{"compound": "bare Mo(110)", "system": "one impact of a neutral 15 eV Ar atom, incident along the normal, aimed at a point 0.1 Å from the highest Mo atom, on a line that passes 0.10 Å from Mo at the top and 1.47 Å from Mo 2.1 Å below the top, slab at 0 K, depths below the host's highest atom, negative above it", "method": "r2SCAN molecular dynamics", "remark": "one trajectory, not a mean", "instantaneous slab kinetic energy (t = 1.3 fs) [eV]": 0.00, "instantaneous slab kinetic energy (t = 8.9 fs) [eV]": 0.00, "instantaneous slab kinetic energy (t = 16.6 fs) [eV]": 0.00, "instantaneous slab kinetic energy (t = 24.3 fs) [eV]": 0.01, "instantaneous slab kinetic energy (t = 35 fs) [eV]": 2.41, "instantaneous slab kinetic energy (t = 55.1 fs) [eV]": 6.46}
{"compound": "cleavage of SiCl2N(CH3)2* into N(CH3)2* and SiCl2* on IrSi(011) terminated by Si (axis convention b < a < c)", "method": "r2SCAN+rVV10//rev-vdW-DF2", "remark": "the same calculation in rev-vdW-DF2 missed its lab check", "E_a from the adsorbed reactant [eV]": 0.57}
{"compound": "reactant complex (RC) of the oxidative addition Pt(CH3)2(g) + SiH2Cl2(g) → PtH(SiHCl2)(CH3)2(g)", "system": "singlet state", "method": "ωB97X-D3(BJ)", "entropy with respect to the infinitely separated reactants (298 K, 1 bar) [J/(mol K)]": -168.3, "Pt–Cl bond length (additional bond between the reactants) [Å]": 2.55, "bond order (Mayer) of the additional Pt···Cl bonding interaction between the reactants": 0.24, "net charge of the first reactant fragment from Hirshfeld population analysis [e]": 0.00}
{"compound": "cubic Ag", "space_group": "Fm-3m, #225", "system": "freestanding 0.73 nm thick membrane with (110) surface orientation, made, 5 ML thick", "method": "r²SCAN", "g(E_F), electronic density of states per atom at the Fermi level [states/(eV atom)]": 0.265}
{"compound": "tetragonal (P42/nmc) ZrO2 with Sr on 6.25% of the cation sites and compensating vacancies on 3.12% of the O sites, with the dopants filling adjacent cation planes in turn, normal to the polar phase's b axis", "system": "stress-free, Zr30Sr2O62 cell", "method": "r²SCAN", "remark": "the same calculation in r2SCAN+rVV10 missed its lab check", "⟨ε^S⟩, static relative permittivity": 36.5, "lowest principal clamped static permittivity ε^S": 32.7, "intermediate principal static κ at fixed strain": 36.9, "largest eigenvalue of the static dielectric tensor at fixed strain": 40.0}
{"compound": "adsorbate-free Rh (111) facet", "system": "C atom (in C6H18N3Sn; bonded to 3 H and N; one of 6 alike) of reacted Sn(NMe2)4 (split into C6H18N3Sn (on Rh) and C2H6N (on Rh)), 1.01 nm⁻² coverage", "method": "r2SCAN+rVV10", "remark": "other products may be lower", "r(C-H) [Å]": 1.10, "r(C-N) [Å]": 1.47, "height above the topmost non-hydrogen atom of the adsorbate-free surface [Å]": 2.8}
{"compound": "adsorbate-free Ir (111) facet", "system": "C atom (bonded to H, 2 C and Zr; one of 5 alike) of intact adsorbed ZrCp(NMe2)3, 0.98 nm⁻² coverage", "method": "r2SCAN ΔSCF on r2SCAN+rVV10 geometries", "remark": "its lab check passed, but had no case like this; at best metastable, as a reacted form is lower; the hole is probably overscreened in this small cell; a charge-transfer final state, so the main line may lie higher", "E_B(C 1s) (E_F = 0, calibrated to one experimental line) [eV]": 285.00}
{"compound": "the gas-phase oxygen transfer Ru(C6H6) + N2O → RuO(C6H6) + N2", "method": "PW6B95-D3(BJ) on a saddle from the learned potential OrbMol-v2", "remark": "not checked against measurements; DFT didn't confirm this saddle", "transition-state electronic energy relative to the separated reactants (triplet path, step 1 of 2) [kJ/mol]": -9.6}